Computed values

Q: What does RPBE//r²SCAN+rVV10 give for the reaction Si-H* + SiH3Me → Si-SiH2Me* + H2 (ligand exchange on a hydrogen-ended surface) on Si(100)-2×1 slab with the dangling bond of every dimer atom saturated by one H (computational cell spanning 1.18 nm^2) (remark: not checked against measurements; a lower path may exist; a state may be no true minimum)?
A: The reverse energy barrier from the product state before desorption is 2.57 eV.

Q: What does HSE06-D3(BJ)//r²SCAN+rVV10 give for the etch step (*O)SiF3 + HCl(g) + NH3(g) → *OH + NH3(g) + SiClF3(g) (HCl breaking the last Si-O back bond, with NH3 as the proton's relay; once the site has reacted with 1 HF) on hydroxylated (0001) surface of α-quartz SiO2 with 9.7 geminal Si-OH groups per nm² (lateral cell size: 1.44 nm²) (remark: r2SCAN+rVV10 missed its lab check on barriers; a barrierless path may exist; a higher saddle may lie on the way; the saddle covers only a later part of the step; the saddle covers only part of the step)?
A: The backward activation energy Ea,b (adsorbed products as reference) is 0.50 eV.